K₂CsHSe₂O₈ (No. 8)
functional: HSE06
V/N: 18.0 Å3/atom